First-principles data

Compound & Symmetry & Functional & Calculated band gap [eV] \\
\hline
Eu1 Sn1 Zn1 & Pnma, no. 62 & HSE06 & 0.00 \\
Co3 Ga4 & C2/m, no. 12 & r2SCAN & 0.00 \\